Q: What does detailed balance with unit sticking on r2SCAN+rVV10//rev-vdW-DF2 give for HBr adsorbed on Mo(321) (remark: the same calculation in rev-vdW-DF2 missed its lab check on binding energies)?
A: The log10 of the thermal desorption rate constant k$_{des}$ in s⁻¹ at 200 °C is 7.8, the log10 of the thermal desorption rate constant k$_{des}$ in s⁻¹ at 300 °C is 9.0 and the log10 of the thermal desorption rate constant k$_{des}$ in s⁻¹ at 400 °C is 9.8.